The magnesium-hydrogen pair (Mg$_{Si}$–H$_{i}$) in 4H-silicon carbide (on the quasi-cubic site of Si, net spin 2 μB at charge +1 and 1 μB at charge 0, in a metastable form at charge +1) was studied in HISS (remark: this method missed its lab check), where its trap level E$_t$ − E$_v$ (+/0) equals 0.40 eV and its trap depth E$_c$ − E$_t$ (+/0) equals 3.28 eV. Within rev-vdW-DF2, H loss from SiH$_3$Cl* to give SiH$_2$Cl* and H* on the Si-terminated (10$\bar{1}$2) facet of TaSi$_2$ already carrying 11.8 Si adatoms per nm² (1.53 nm² cell) is found to have a d$_{TS}$(Si-H), breaking bond of 1.63 Å, an imaginary frequency of the transition state (magnitude, rigid slab) of 281 cm-1, a net Bader charge of the adsorbate at the transition state of -0.26 e and a ZPE correction to the forward barrier of -0.07 eV. The etch step H2O2(g) → H2O (near the surface, with no covalent bond to it) + O (on a further C and a further H), with the surface's C-H parted (the first reaction of H2O2 near the C-C dimer bond of (*C)2(*CH)CH) on diamond(100)(2×1) with each dimer atom capped by one H (1.01 nm² cell) was studied in r²SCAN+rVV10 (remark: not checked against measurements), where its reactant adsorption energy before reaction (negative means binding) equals -0.20 eV and its reaction energy from the separated reactants to the product equals -3.16 eV. Within r²SCAN+rVV10, the reaction In-O + HCl → In-Cl + H-O of one molecule with one In-O bond in a-InGaZnO$_4$ (at one 2.15 Å bond picked as typical, with the attacked In bonded to 5 O, and the leaving O to 1 Ga, 1 Zn and 2 In at angles of 105°, 106° and 120° to the bond, before the molecule comes) (remark: a learned potential made the glass) is found to have a Bader effective charge of the In being attacked of 1.89 e and a Bader effective charge of the departing O atom of -1.27 e.